First-principles data

r2SCAN+U predicts that Li2NiCoO4 [P-1] has an energy by which FM order is favored over the best competing order of -5 meV per magnetic atom.